First-principles data

PBEsol gives CrPt7 (I4/mmm) (-1.5% uniaxial strain along [001]) a calculated bandgap of 0.00 eV. HSE06 predicts that Mo3 W1 (Fm$\bar{3}$m) (at p = 5 GPa) has a calculated bandgap of 0.00 eV. HSE06 predicts that Cu1 Se6 Y3 (P$\bar{1}$) (+1% uniaxial strain parallel to [001]) (remark: doubtful) has a calculated bandgap of 0.25 eV. HSE06 gives In3Al2GaN5Sb (Cm) a calculated bandgap of 0.00 eV. TASK gives Al1 Ba2 Pt1 (R3m) a calculated bandgap of 0.00 eV. HSE06 gives H6 Li1 Na2 Rh1 (P$\bar{3}$m1) a calculated bandgap of 3.99 eV. Experiment gives unstrained InGaO3 (β-Ga2O3 type, C2/m) a band gap of 3.3 eV (approximate). r2SCAN gives hexagonal InGaO3 (P63/mmc) (+2.25% shear strain between [1-100] and [0001]) a calculated bandgap of 2.15 eV. HSE06 gives MoPd7 (I4/mmm) (-1.5% biaxial strain in the (100) plane) a calculated bandgap of 0.00 eV.